Calculated properties

With GGA-PBE, we obtain for GaSb2PAs2 (space group I-4m2) (on the lattice of GaAl2PAs2) a density of states within about 0.2 eV of the Fermi level of 0.517 states/eV per atom.